Computed values

r2SCAN molecular dynamics run on initially bare GaAs(110), then modified (added Cl: 3.0 per nm²), recoil ejection of As from the surface, kick along the outward normal to the As atom, which has 2 As-Ga and 1 As-As bonds to the surface and lies 0.50 Å below the highest atom, 1.35 nm² cell at 0 K, one trajectory after a recoil of 6.337 eV finished: rise of the As (at 14.42 fs) = 0.57 Å, rise of the As (at 27.38 fs) = 1.01 Å, rise of the As (at 47.23 fs) = 1.53 Å, rise of the As (at 73.39 fs) = 2.03 Å, rise of the As (at 104.65 fs) = 2.52 Å, rise of the As (at 140.37 fs) = 3.01 Å